Simulation summary

CsEuI2Cl in P4/mbm / r2SCAN+rVV10 / average volume per atom: 44.6 Å³ per atom
Cu4 Ga1 Si3 Sr2 in P-4m2 / r²SCAN / average volume per atom: 17.5 Å³ per atom
Au1 Ga2 Pd8 in Immm / r²SCAN / average volume per atom: 15.3 Å³ per atom
Ba12FeSi3S20 in Pm / r2SCAN+rVV10 / average volume per atom: 26.8 Å³ per atom
BaMgIn2Ga in I-4m2 / r²SCAN / average volume per atom: 27.8 Å³ per atom
In1 Mg2 Si1 Sr1 in I4mm / r²SCAN / average volume per atom: 25.1 Å³ per atom
Hf1 Mg1 in R-3m / r²SCAN / average volume per atom: 22.8 Å³ per atom
Br1 Cl4 N1 Sc4 in C2/m / r²SCAN / average volume per atom: 20.0 Å³ per atom
Al1 La1 Sn2 in P4/mmm / r²SCAN / average volume per atom: 25.8 Å³ per atom
Rh2CoGa in P4/mmm / r²SCAN / average volume per atom: 13.2 Å³ per atom
Al5 Mn3 in Cmmm / r²SCAN / average volume per atom: 14.2 Å³ per atom
Cu2 Y1 Zn2 in I4/mmm / r²SCAN / average volume per atom: 16.6 Å³ per atom